{"formula": "MnTi(SO4)3", "sg": "R3c", "xc": "r2SCAN+U", "√⟨u²⟩ per Cartesian component for Mn at 0 K [Å]": 0.047, "√⟨u²⟩ per Cartesian component for Ti at 0 K [Å]": 0.039, "√⟨u²⟩ per Cartesian component for S at 0 K [Å]": 0.042, "√⟨u²⟩ per Cartesian component for O at 0 K [Å]": 0.065}